crystal & space group & system & functional & substitution energy [eV] \\
\hline
Zr2TiGeO8 & P2 & Pd substituting for Ge, 1 in 4 & GGA-PBEsol & 4.65 \\